DFT results

Within BLYP, Fe2Co2Pd4As3P [Fmm2] (remark: doubtful: it includes the strain energy of another functional's geometry) is found to have a mixing energy relative to FeCoPd2P2 and FeCoPd2As2 in the P-4m2 structure of 32.62 meV atom⁻¹.
Within OFR2, FeCoPd2AsP [I2_12_12_1] (remark: doubtful: it includes the strain energy of another functional's geometry) is found to have a mixing energy relative to FeCoPd2P2 and FeCoPd2As2 in the P-4m2 structure of 1.780 meV atom⁻¹.